DFT results

Within r2SCAN+rVV10, the (10-10) surface of AlN, capped with one NH2 per top-layer Al and one H per top-layer N, in which 6.5 NH2 per nm² have been replaced by Br (0.93 nm^2 surface supercell) is found to have a mean QTAIM (Bader) atomic charge in the starting surface, surface Al subsequently bonded to 1 added Br of 2.51 e, an avg. Bader partial charge, surface Al carrying 1 added Br, after modification of 2.47 e, a mean interatomic distance, prior to modification, along the Al–N back bonds that stay intact, for surface Al binding 1 added Br of 1.898 Å and an avg. Al-N back bond length, modified surface, intact bonds, surface Al with 1 added Br of 1.892 Å.